r2SCAN meta-GGA gives Cu2Ir (Cmcm) a density of 13.99 g/cm³, a mean distance to the nearest neighbour of 2.544 Å, a lattice constant a of 7.869 Å, a lattice constant b of 4.471 Å, a lattice constant c of 4.309 Å and a mean distance from the Ir site to its 14 nearest neighbours of 2.763 Å.
HSE06 hybrid DFT gives ZnInGe (P4/nmm) a lowest optical phonon at the zone centre (negative if imaginary) of 23.08 cm⁻¹.
N12 predicts that LiCd2AlSe4 (I-42m) has a bulk modulus of 43 GPa.
DFT (PBEsol) gives WRuCo2 (I-4m2) a volume of 12.3 Å³/atom.